Simulation summary

## rhombohedral NaHF<sub>2</sub> (sodium bifluoride) (No. 166), p-type conduction
r2SCAN+SOC results
remark: The holes are so heavy that they may hop rather than move in bands, which the calculation assumes
highest power factor over relaxation time (300 K): 31 ×10¹⁰ W/(m K² s)
highest power factor over relaxation time (600 K): 41 ×10¹⁰ W/(m K² s)
highest power factor over relaxation time (900 K): 40 ×10¹⁰ W/(m K² s)